DFT results

According to SCAN, CPbSnTi (P3m1) has a calculated band gap of 0.00 eV.